Calculated properties

Al(C₂H₅)* + H* → C₂H₆* + Al* on Ni₂Al₃(10-11) (Al termination) by rev-vdW-DF2 (remark: this method puts whole depositions too far uphill) → reaction energy E_rxn, non-interacting separate adsorbates 0.15 eV
the reaction iPr-amd* → CH3CH(CH3)NCCH3* + CH3CH(CH3)N* on Al-terminated NiAl(100), iPr-amd: N,N'-diisopropylacetamidinate by rev-vdW-DF2 → d(C–N) at the transition state for the bond being cleaved 1.92 Å, TS imaginary mode frequency with a frozen slab (absolute value) 289 1/cm, Q_ads^TS (Bader, net) -2.40 e, zero-point energy correction to the forward activation energy -0.10 eV
quartz (silica) [P3₂21], defect pair of a F-for-O substitution and a C-for-O substitution (F_O–C_O), spin magnetic moments of 0 and 1 μB in charge states +1 and 0, respectively by DD-r2SCAN (remark: such values missed their lab check) → relaxation energy in charge state +1, from the equilibrium geometry of charge state 0 1.23 eV, S_HR in charge state +1, from the geometry of charge state 0 27, energy of the effective phonon mode at charge +1, 1D configuration coordinate for the +1/0 transition 38 meV, relaxation energy in charge state 0, from the equilibrium geometry of charge state +1 1.37 eV, S_HR in charge state 0, from the geometry of charge state +1 27, energy of the effective phonon mode at charge 0, 1D configuration coordinate for the +1/0 transition 42 meV
reaction Mo(CH2CHCH2)Cp(CO)2* → Mo(cyclo[CCHCHCHCH])(CH2CHCH2)(CO)2* + H* on Mo(321) precovered with 1.8 CH2CHCH2 per nm², supercell area of 1.67 nm² by harmonic transition-state theory on RPBE//rev-vdW-DF2 (remark: the layer rearranges into a higher form than its reference, and a lower one may exist; the search may have missed a lower arrangement of the layer; may be too fast, as any rise to the separated fragments isn't counted) → common logarithm of the reaction probability per surface collision from the gas phase at 300 °C, layer blocking not included -2.8
reaction Ru(chd)(CO)3* → Ru(cyclo[CH2CHCHCHCHCH])(CO)3* + H* on Ru(10-15) precovered with 11.8 H per nm², 1.69 nm² cell, chd: 1,3-cyclohexadiene by optB88-vdW//rev-vdW-DF2 (remark: the same calculation in rev-vdW-DF2 missed its lab check on clean surfaces' barriers; it binds differently on the clean surface) → transition-state energy relative to that on the clean surface, both referenced to the gas phase 1.46 eV
bare GaAs(110), surface As atom (bonded to 3 Ga, and to Ti of the adsorbate; 0.3 Å below the adsorbate-free surface's top heavy atom) beside the adsorbed product of the step TiCl4 → TiCl3* + Cl*, coverage 0.74 per nm² by r2SCAN on r2SCAN+rVV10 geometries (remark: the product may have lower forms) → Bader effective charge of arsenic in the ground state -0.83 e, Bader charge of As with the core hole (hole charge included) -0.84 e
HfSiO4 [I41/amd], Ti on Hf's site, charge -2, spin 1, about Cs symmetry, nucleus: O with 1 Si at 1.60 Å, 1 Hf at 2.15 Å and 1 Ti at 2.19 Å, 2.19 Å from the atom with the most spin, mean of 2 alike by hybrid DFT (HSE06) → isotropic hyperfine parameter a for ¹⁷O 1.59 MHz, ¹⁷O anisotropic HFCC A_aniso (A∥ = A_iso + 2A_aniso) 0.45 MHz, ¹⁷O quadrupolar coupling constant C_Q -2.81 MHz, η 0.71, net unpaired spin inside the atomic Voronoi polyhedron 0.024 electrons, s-projected spin magnetization within the atom's PAW sphere -0.001 electrons
clean InP (111)A substrate with the (2×2) surface structure, reaction CBr4(g) → CBr3* + Br* (dissociative adsorption; CBr3 goes to the P atom and Br to the In atom) at two bonded surface atoms (bare In and bare P), 1.80 nm² supercell by RPBE//r2SCAN+rVV10 (remark: r2SCAN+rVV10 missed its lab check on barriers; a spin crossing wasn't calculated) → reaction barrier, largest energy increase from a minimum to a saddle 0.28 eV, energy of the transition state above the separated reactants 0.51 eV, reverse barrier (largest rise from a minimum to a saddle) 0.57 eV, overall energy barrier (largest rise from any state to a later one) 0.51 eV
orthorhombic calcium monosilicide (CaSi) [Cmcm], randomly distributed substitutional Si on Ca sites, 12% of Ca sites, equivalent to 6.2 per 100 total lattice sites by DFT-PBEsol (remark: many defects may have changed form on relaxing) → d_min(Ca–Ca) 3.38 Å, shortest Ca–Si distance 2.83 Å, d_min(Si–Si) 2.32 Å
m-zirconium dioxide, defect pair of a N-for-O substitution and a Ge-for-Zr substitution (N_O–Ge_Zr), charge +3, on the O site with 3 Zr at 2.05 to 2.16 Å, atom: Ge with 4 O at 1.82 to 1.90 Å and 1 N at 1.89 Å, part of the defect by r2SCAN ΔSCF (remark: such values missed their lab check) → Ge 2p binding energy minus that of germanium substituting for zirconium in charge state 0 0.67 eV, initial-state contribution to the Ge 2p core-level shift relative to substitutional Ge on the Zr site in charge state 0 0.76 eV, final-state relaxation contribution to the Ge 2p BE shift (reference: Ge on the Zr sublattice at charge 0) -0.09 eV
aqueous reaction CH3C(O)OOH + H16GeOSi9 (SMILES [OH][Ge]12[SiH2][SiH]3[SiH2][SiH]([SiH2][SiH]([SiH2]3)[SiH2]1)[SiH2]2) → CH3COOH + H16GeO2Si9 (SMILES [OH][Ge]12[O][SiH2][SiH]3[SiH2][SiH]([SiH2][SiH]([SiH2]3)[SiH2]1)[SiH2]2), undissociated species, c = 1 mol/L, pure H2O as implicit solvent only by PBE0-D3(BJ)/SMD//B3LYP-D4 (remark: checked against only a few measurements) → ΔG at 25 °C -401.2 kJ/mol
HfO₂:Ho (Pca2₁, 6.25% cation-site substitution, 1.56% of O sites vacant for charge balance), zero stress, single Hf₃₀Ho₂O₆₃ SQS, homogeneous polarization switching via Pbcm, O ions crossing the cation planes by DFT (LDA) (remark: the same calculation in r2SCAN+rVV10 missed its lab check; real films switch at far lower fields) → intrinsic coercive field for forward switching, from the steepest slope of the energy path 19.6 MV/cm, ideal coercive field from the steepest point of the switching energy profile, backward 18.7 MV/cm